Computed values

1. TaSiC₂ in P3m1: PBE energy of formation 0.00 eV per atom